Simulation summary

compound	symmetry	system	method	remark	aluminum-27 A-tensor principal value closest to zero [MHz]	aluminum-27 A-tensor principal value ranked second by magnitude [MHz]	principal ²⁷Al hyperfine coupling of largest magnitude [MHz]
w-AlN	-	yttrium-vacancy pair (Y_Al–V_N), charge -2, spin 1/2, about Cs symmetry, nucleus: Al with 3 N at 1.93 to 1.99 Å, 2.84 Å from the atom with the most spin, mean of 2 alike	DFT-HSE06	the isotropic part lacks core polarization	284	291	336
alpha-Al2O3	R-3c	interstitial Ir, charge +2, spin 1/2, about Ci symmetry, nucleus: Al with 6 O at 1.78 to 2.15 Å, 2.29 Å from the atom with the most spin, mean of 2 alike	DFT-HSE06	the isotropic part lacks core polarization	-9.01	-11.5	-11.6